According to LAK, tetragonal VPd3 (space group I4/mmm, tetragonal) has a magnetic moment of 0.39 μB/atom.
According to DFT (PBE), trigonal Mn3Ni6InGa2 (space group P-3m1, trigonal) (+2.4% isotropic strain within the (0001) plane) has a magnetic moment of 1.04 μB/atom.
According to PBE+U, tetragonal LiEu2Sn7 (space group P-4m2, tetragonal) has a magnetic moment of 0.00 μB/atom.
According to DFT (r2SCAN), orthorhombic LiCu2F5 (space group Cmcm, orthorhombic) has a magnetic moment of 0.25 μB/atom.
At the LDA (VWN) level, rock-salt CrN (remark: not the ground state) shows a magnetic moment of 0.74 μB/atom.
According to DFT (PBEsol), cubic VS2 (space group Pa-3, cubic) (+2% isotropic strain within the (001) plane) has a magnetic moment of 0.47 μB/atom.
According to DFT (r2SCAN), tetragonal Sr2ZrRuO6 (space group I4/m, tetragonal) (+3% isotropic strain within the (001) plane) has a magnetic moment of 0.20 μB/atom.
At the DFT (PBEsol) level, an isolated sheet of H2MnO2 shows a magnetic moment of 1.00 μB/atom.
According to DFT (PBE), hexagonal Fe2Mo (space group P6_3/mmc, hexagonal) (-1% uniaxial deformation along [11-20]) (remark: doubtful) has a magnetic moment of 0.39 μB/atom.
According to DFT (PBE), tetragonal Fe2CoNi (space group P4/mmm, tetragonal) has a magnetic moment of 1.79 μB/atom.
At the rSCAN level, cubic MoNiSi (space group F-43m, cubic) shows a magnetic moment of 0.62 μB/atom.
According to DFT (PBE), tetragonal Hf4Nb5Fe4Sn (space group I4/mcm, tetragonal) has a magnetic moment of 0.00 μB/atom.
According to LAK, trigonal FeTe2 (space group P-3m1, trigonal) (remark: not the ground state) has a magnetic moment of 0.74 μB/atom.
At the DFT (PBE) level, Ba2SbVO6 (space group P4/mmm) shows a magnetic moment of 0.14 μB/atom.
At the DFT (PBEsol) level, orthorhombic Ba2FeVO6 (space group Pmm2, orthorhombic) shows a magnetic moment of 0.38 μB/atom.
According to SCAN, rhombohedral Re2Pt2SnSb (space group R3m, rhombohedral) has a magnetic moment of 0.46 μB/atom.